Calculated properties

Compound  Case  Method  Remark  Result
amorphous InGaZnO4 of low density (5.24 g/cm³)  O atom (bonded to 2 Ga and 1 Zn at 1.82 to 2.07 Å), defect-free, quenched sample 2  r²SCAN  such values missed their lab check; a learned potential made the glass; the sign means little, as η is near 1  ¹⁷O NMR quadrupolar coupling parameter C_Q -4.69 MHz; electric field gradient asymmetry parameter 0.93
loss of one F atom from adsorbed AlHF to the Ru(0001) surface, leaving AlH* and F*  -  harmonic transition-state theory on RPBE//rev-vdW-DF2  -  log10 k_fwd (s⁻¹) at 200 °C -9.3; log10 k_fwd (s⁻¹) at 300 °C -5.4; log10 k_fwd (s⁻¹) at 400 °C -2.7; log10 of the reverse reaction rate per site in s⁻¹ at unit coverages and 300 °C 12.5
amorphous WO3 with 4.1 × 10¹⁴ OH/cm² (model of W native oxide)  acetylacetone (enol) adsorbed, 10 Pa gas pressure, 1.46 nm² cell  transition-state theory on ωB97M-V//r²SCAN+rVV10  not checked against measurements; one patch of a glass that a learned potential made  log10 θ_eq of the intact molecule at 250 °C, neglecting reactions -5.1
clean α-Al2O3(0001)  C atom (bonded to 3 H and C) of intact adsorbed EtOH, at a coverage of 0.73/nm²  r²SCAN ΔSCF on r²SCAN+rVV10 geometries  -  C 1s core ionization energy (relative to the vacuum level of the surface with no adsorbate, calibrated using one experimental peak) 290.52 eV
NHNH adsorbed on Mo(321)  -  detailed balance with unit sticking on optB88-vdW//rev-vdW-DF2  the same calculation in rev-vdW-DF2 missed its lab check on binding energies  log10 k_des (s⁻¹) at 200 °C -19.8; log10 k_des (s⁻¹) at 300 °C -13.3; log10 k_des (s⁻¹) at 400 °C -8.8
germanium-doped Hf0.5Zr0.5O2 in the polar Pca2_1 phase, Ge on 6.25% of cation sites  coherent with the (111) plane of the polar phase at 0% biaxial strain, in its own most stable orientation, one SQS supercell (Hf15Zr15Ge2O64)  GGA-PBEsol  not checked against measurements  energy relative to the polar o-phase (Pca2_1) film 0.0 meV per formula unit
amorphous HfO2 on amorphous InGa3Zn2O8  Zn atom (bonded to 4 O at 1.93 to 2.21 Å; 0.9 Å into the amorphous HfO2 from the interface) in a stack  r²SCAN ΔSCF on HSE06 geometries  atoms' shifts narrowly missed their lab check; one small model of the interface; includes this model's interface dipole  Zn 2p XPS peak shift towards higher binding energy from the average position inside the amorphous InGa3Zn2O8 -0.22 eV
gas-phase GaBr3(C2H4) fragmenting into GaBr2(C2H4) and atomic bromine  -  ωB97M-V//ωB97X-D3(BJ)  not checked against measurements  dissociation energy at 0 K 3.46 eV
the gas-phase reaction HfCp2Me2 + H2O → HfCp2Me(OH) + CH4  -  CCSD(T)//PBE0-D3(BJ)  not checked against measurements  ΔH_298K for the reaction -159.4 kJ/mol
reaction Ru(acac)2(CO)2(g) + 8 AlH3(N(CH3)3)(g) → RuAl6(s) + 2 AlH2(acac)(g) + 8 N(CH3)3(g) + 2 CO(g) + 10 H2(g)  acac: acetylacetonate  ωB97M(2) with measured sublimation enthalpies and rev-vdW-DF2's formation energy of the solid  the same calculation in ωB97M-V missed its lab check  298 K reaction enthalpy -2.02 eV
amorphous SiO2 with 4.1 OH/nm²  band of the rock of CH3 bonded to O (4 modes per cell) at the reacting site after the step O-H* + SiPh(OMe)3 → O-SiPh(OMe)2* + MeOH, computational cell 1.5 nm² in area  GGA-PBEsol  not checked against measurements; one small patch, and a learned potential made the glass; the product may have lower forms  per-cell infrared absorption intensity for light polarized normal to the surface 14 km/mol
Si(111) with top-site H termination (one H per top Si atom) and 0.9 F per nm² substituted for H  removal of one surface atom as SiF(g), periodic surface cell, 1.15 nm² in area  HSE06//r²SCAN+rVV10  not checked against measurements; an upper bound  lowest-energy removal cost among the sites examined, any ligands taken off the surface 6.26 eV